First-principles data

Crystal; System; Theory; Remark; Maximum of the total ionization cross section σ_ion(E) for electron collisions [Å²]
gaseous CH2FBr; name: bromofluoromethane; binary-encounter-Bethe (BEB) theory on G0W0 levels//ωB97X-D3(BJ); this method missed its lab check; 7.70